Compound	Case	Theory	Remark	Result
clean W(110) surface	reaction MoCl5 → MoCl4* + Cl* at a full inhibitor layer of benzotriazole (bound by benzotriazole → C6H5N3*; 2.0 per nm²), 1.48 nm² cell	r²SCAN+rVV10	an unconfirmed saddle; the inhibitors move aside, over an unknown barrier	r‡(Mo–Cl) for the reacting atoms 3.02 angstrom; r‡(Mo–W) for the reacting atoms 3.02 angstrom; r‡(Cl–W) for the reacting atoms 3.29 angstrom
clean Ru(0001) surface	reaction MoCl5 → MoCl4* + Cl* at a full inhibitor layer of butanethiol (bound by BuSH → C4H9S* + ½ H2; 5.7 per nm²), 1.57 nm² cell	r²SCAN+rVV10	the inhibitors move aside, over an unknown barrier	r‡(Mo–Cl) for the reacting atoms 2.99 angstrom; r‡(Cl–Ru) for the reacting atoms 2.42 angstrom